{"compound": "Si diffusion along the coincidence interface of Rh(111) with bcc Ta(110)", "system": "matched at 6:5 surface cells, rotated by 19.5°, Ta strained by -0.4% and -2.4%", "method": "PBEsol", "remark": "the same calculation in r2SCAN missed its lab check; an idealized interface; metastable, as the host can rebuild around the defect; may depend on the cell's width", "Si–V pair migration energy along [1̄01] (Rh sites) [eV]": 1.08, "Si–V pair migration energy along [12̄1] (Rh sites) [eV]": 1.08}